Computed values

Experiment gives ZnGa2Se4 (I-4) a band gap of 2.2 eV (defect chalcopyrite, 298 K, approximate). When defect chalcopyrite ZnGa2Se4 (I-4) is calculated with HSE, the calculated electronic band gap is 2.5 eV.
We ran r²SCAN on Fe3SiTi2 (P6_3/mmc, #194) and found that its crystallographic density D_x is 6.25 g cm⁻³, its energy relative to the most stable decomposition products is -46 meV atom⁻¹, its atomisation energy per atom is 5.16 eV per atom and its total DOS at the Fermi energy is 0.36 per eV per atom.
We ran r2SCAN+U on triclinic NiO6V2 (remark: the magnetic order is undecided) and found that its magnetic moment is 0.2 Bohr magnetons per atom.
We ran r²SCAN on Ac2GePt4 (P2_1/m, #11) and found that its heat of formation is -1.1 eV per atom.